DFT results

Bi₂Ge₂O₇ (Fd3̄m); rSCAN; harmonic average of the effective mass of holes over crystal directions 2.748 mₑ
PdSeO3 (P21/m), sheet, 2 layers; optB88-vdW; harmonic average of the effective mass of holes over crystal directions 1.790 mₑ
InSbSeTe₂ (R3m), 2D sheet, 1-layer; PBE+D3(BJ) (remark: doubtful: the gap is so narrow that the bands may be inverted); harmonic average of the effective mass of holes over crystal directions 0.335 mₑ
Cd4TeSSe2 (Cm); GLLB-SC; harmonic average of the effective mass of holes over crystal directions 0.274 mₑ
Ti₃Pt₃Ge₂Si (P3m1); GGA-PBE; harmonic average of the effective mass of holes over crystal directions 0.688 mₑ; G_VRH 61.93 GPa; isotropic Young's modulus in the Voigt–Reuss–Hill (VRH) scheme 164.1 GPa; elastic tensor component C11 252.0 GPa; elastic tensor component C12 115.4 GPa
α-magnesium chloride (R3̄m), 2D sheet, 3-layer slab; GLLB-SC; harmonic average of the effective mass of holes over crystal directions 6.288 mₑ
InGa₂Al₂As₅ (R3m); GGA-PBEsol (remark: doubtful: the gap is so narrow that the bands may be inverted); harmonic average of the effective mass of holes over crystal directions 0.090 mₑ
ScGa₃O₆ (R3); GGA-PBEsol (remark: doubtful: two programs disagree under PBEsol); harmonic average of the effective mass of holes over crystal directions 1.894 mₑ